Calculated properties

| compound | symmetry | theory | surface energy per unit area [J/m²] |
|---|---|---|---|
| Er3Pr2Se6(1 0 -1) slab | C2/m | r2SCAN+rVV10 | 0.69 |
| W3TiP4(2 1 0) slab | Pm | DFT (r2SCAN) | 1.80 |